Simulation summary

Task: estimate the LDA result for C1 Ge13 in I-4m2.
Answer: electronic density of states near the Fermi level (within about 0.4 eV) 0.080 states/eV per atom